1. 2H-MoS₂:N (P63/mmc, [N] = 7.7×10²⁰ cm⁻³, 2.08% of S sites), non-SOC calculation, bulk layered phase, ordered array of charge-neutral dopants, undoped lattice constants from r2SCAN+rVV10: TASK on r2SCAN+rVV10 geometries (remark: not checked against measurements) energy of the conduction valley at K relative to the valley between Γ and K (undoped host) -0.071 eV, change on doping in the energy of the conduction valley at K relative to the valley between Γ and K -0.087 eV